At the LAK level, H on O's site in a stack of monoclinic ZrO2(010) between TiN(001) electrodes (1.8 Å from the electrode's outer plane at interface 1, at a site bonded to 1 Ti + 2 Zr, 9.2×10¹³ per cm²) (remark: one site in one model) shows a ΔN_Bader of the electrode due to the defect (positive for electrons gained) of 0.27 and a Bader effective charge of the H atom (negative = electrons gained) of -0.69 e.
According to HSE06 hybrid DFT, the La_Hf substitution in the Ti3AlC(001)/amorphous HfO2/Ti3AlC(001) sandwich (9.3 Å from the electrode's outer plane at interface 1, in the amorphous HfO2, at a site bonded to 7 O, 7.2×10¹³ per cm²) (remark: one site in one model; run without spin) has a ΔN_Bader of the electrode due to the defect (positive for electrons gained) of -0.02, a nearest-neighbour distance of the La atom (La–O) of 2.25 Å and a Bader effective charge of the La atom (negative = electrons gained) of 2.16 e.
According to GGA-PBEsol, Cl on O's site in a stack of monoclinic HfO2(001) between TaN(001) electrodes (2.2 Å from the electrode's outer plane at interface 1, at a site bonded to 2 Hf + 1 Ta, 7.5×10¹³ per cm²) (remark: one site in one model) has a ΔN_Bader of the electrode due to the defect (positive for electrons gained) of 0.24 and a Bader effective charge of the Cl atom (negative = electrons gained) of -0.73 e.
According to HSE06 hybrid DFT, substitutional Cl at the O site in orthorhombic Hf0.5Zr0.5O2 between TiN(111) electrodes with an excess of 5.6 O per nm² (1.6 Å from the electrode's outer plane at interface 2, at a site bonded to 3 Ti + 1 Zr, 6.3×10¹³ per cm²) (remark: one site in one model; run without spin) has a ΔN_Bader of the electrode due to the defect (positive for electrons gained) of 0.52 and a Bader effective charge of the Cl atom (negative = electrons gained) of -0.82 e.
At the r2SCAN meta-GGA level, V_O in TiN(001)/m-HfO2(010)/TiN(001) with 7.5×10¹⁴ cm⁻² extra O (7.0 Å from the electrode's outer plane at interface 2, in the monoclinic HfO2, at a site bonded to 4 Hf, 9.4×10¹³ per cm²) (remark: one site in one model; only metastable here; a level is partly filled, so the charge isn't a whole one) shows a ΔN_Bader of the electrode due to the defect (positive for electrons gained) of 0.03.
At the r2SCAN meta-GGA level, C-substituted O site in an a-HfO2 stack with W(110) electrodes on both sides and 6.2 more O per square nanometre (1.0 Å from the electrode's outer plane at interface 1, at a site bonded to 1 Hf + 2 W, 8.8×10¹³ per cm²) (remark: one site in one model) shows a ΔN_Bader of the electrode due to the defect (positive for electrons gained) of -0.46, a nearest-neighbour distance of the C atom (C–W) of 2.02 Å and a Bader effective charge of the C atom (negative = electrons gained) of -1.61 e.
According to HSE06 hybrid DFT, Mg_Al point defect in a-Al2O3 sandwiched by Ru(0001) contacts (2.4 Å from the electrode's outer plane at interface 1, at a site bonded to 3 O + 2 Ru, 10.5×10¹³ per cm²) (remark: one site in one model; run without spin) has a ΔN_Bader of the electrode due to the defect (positive for electrons gained) of -0.39 and a Bader effective charge of the Mg atom (negative = electrons gained) of 1.68 e.
According to LAK, interstitial H in a stack of monoclinic HfO2(010) sandwiched between Mo(110) electrodes (1.2 Å from the electrode's outer plane at interface 1, 9.4×10¹³ per cm²) (remark: one site in one model) has a ΔN_Bader of the electrode due to the defect (positive for electrons gained) of -0.43 and a Bader effective charge of the H atom (negative = electrons gained) of -0.60 e.
At the GGA-PBEsol level, H-substituted O site in an a-SiO2 stack with Ru(0001) electrodes on both sides and 1.1 more O per square nanometre (1.3 Å from the electrode's outer plane at interface 1, at a site bonded to 1 Ru + 1 Si, 10.5×10¹³ per cm²) (remark: one site in one model; the defect moves or rebonds away from this site) shows a ΔN_Bader of the electrode due to the defect (positive for electrons gained) of 0.34 and a Bader effective charge of the H atom (negative = electrons gained) of -0.22 e.
At the LAK level, an O vacancy in a stack of amorphous Al2O3 between W(110) electrodes (5.8 Å from the electrode's outer plane at interface 1, in the amorphous Al2O3, at a site bonded to 4 Al, 8.8×10¹³ per cm²) (remark: one site in one model; another charge is nearly as low; unstable Bader basins) shows a ΔN_Bader of the electrode due to the defect (positive for electrons gained) of -0.24.
At the LAK level, interstitial F in a stack of amorphous HfO2 between Ru(0001) electrodes (2.1 Å from the electrode's outer plane at interface 1, 10.5×10¹³ per cm²) (remark: one site in one model) shows a ΔN_Bader of the electrode due to the defect (positive for electrons gained) of -0.61 and a Bader effective charge of the F atom (negative = electrons gained) of -0.79 e.
At the LAK level, an O vacancy in an Mo(110)–a-Al2O3–Mo(110) sandwich containing 6.2 surplus O atoms per nm² (5.9 Å from the electrode's outer plane at interface 2, in the amorphous Al2O3, at a site bonded to 3 Al, 8.9×10¹³ per cm²) (remark: one site in one model; unstable Bader basins) shows a ΔN_Bader of the electrode due to the defect (positive for electrons gained) of 0.01.
At the LAK level, H interstitial in a TiN(001)/amorphous Ta2O5/TiN(001) stack (5.7 Å from the electrode's outer plane at interface 1, in the amorphous Ta2O5, 8.6×10¹³ per cm²) (remark: one site in one model) shows a ΔN_Bader of the electrode due to the defect (positive for electrons gained) of -0.26 and a Bader effective charge of the H atom (negative = electrons gained) of -0.44 e.
According to r2SCAN meta-GGA, F on O's site in a stack of orthorhombic Hf0.5Zr0.5O2 between W(001) electrodes with 6.0 more O per nm² (1.9 Å from the electrode's outer plane at interface 2, at a site bonded to 1 Hf + 2 W, 7.5×10¹³ per cm²) (remark: one site in one model) has a ΔN_Bader of the electrode due to the defect (positive for electrons gained) of 0.49, a nearest-neighbour distance of the F atom (F–Hf) of 2.23 Å and a Bader effective charge of the F atom (negative = electrons gained) of -0.82 e.
At the r2SCAN meta-GGA level, interstitial F in a stack of monoclinic HfO2(010) sandwiched between Pt(111) electrodes (1.9 Å from the electrode's outer plane at interface 1, 9.4×10¹³ per cm²) (remark: one site in one model) shows a ΔN_Bader of the electrode due to the defect (positive for electrons gained) of -0.57, a nearest-neighbour distance of the F atom (F–Hf) of 2.13 Å and a Bader effective charge of the F atom (negative = electrons gained) of -0.77 e.
At the LAK level, La on Si's site in a stack of amorphous SiO2 between TiN(001) electrodes with 1.7 more O per nm² (9.8 Å from the electrode's outer plane at interface 2, in the amorphous SiO2, at a site bonded to 4 O, 8.6×10¹³ per cm²) (remark: one site in one model; includes another atom's leaving its site) shows a ΔN_Bader of the electrode due to the defect (positive for electrons gained) of -0.47 and a Bader effective charge of the La atom (negative = electrons gained) of 2.21 e.
At the LAK level, C-substituted O site in an a-SiO2 stack with Mo(110) electrodes on both sides and 1.8 more O per square nanometre (1.4 Å from the electrode's outer plane at interface 1, at a site bonded to 2 Mo + 1 Si, 8.9×10¹³ per cm²) (remark: one site in one model) shows a ΔN_Bader of the electrode due to the defect (positive for electrons gained) of -0.44 and a Bader effective charge of the C atom (negative = electrons gained) of -1.94 e.
According to LAK, La substituting for Al in a stack of amorphous Al2O3 sandwiched between TiN(001) electrodes, with 5.2 nm⁻² of excess O (3.6 Å from the electrode's outer plane at interface 1, in the amorphous Al2O3, at a site bonded to 1 N + 5 O, 8.6×10¹³ per cm²) (remark: one site in one model; the defect moves or rebonds away from this site) has a ΔN_Bader of the electrode due to the defect (positive for electrons gained) of -0.16 and a Bader effective charge of the La atom (negative = electrons gained) of 2.24 e.
According to LAK, V_O in TaN(001)/a-Al2O3/TaN(001) with 4.8 additional O/nm² (2.0 Å from the electrode's outer plane at interface 1, at a site bonded to 2 Al + 1 Ta, 8.0×10¹³ per cm²) (remark: one site in one model; includes another atom's leaving its site) has a ΔN_Bader of the electrode due to the defect (positive for electrons gained) of 0.92.
At the LAK level, F on O's site in a stack of monoclinic HfO2(001) between TaC(001) electrodes (2.1 Å from the electrode's outer plane at interface 1, at a site bonded to 2 Hf + 1 Ta, 7.5×10¹³ per cm²) (remark: one site in one model; only metastable here) shows a ΔN_Bader of the electrode due to the defect (positive for electrons gained) of 0.34 and a Bader effective charge of the F atom (negative = electrons gained) of -0.83 e.
According to HSE06 hybrid DFT, N on O's site in a stack of amorphous SiO2 between TaN(001) electrodes with 4.0 more O per nm² (2.3 Å from the electrode's outer plane at interface 1, at a site bonded to 1 Si + 1 Ta, 8.0×10¹³ per cm²) (remark: one site in one model) has a ΔN_Bader of the electrode due to the defect (positive for electrons gained) of -0.23 and a Bader effective charge of the N atom (negative = electrons gained) of -1.69 e.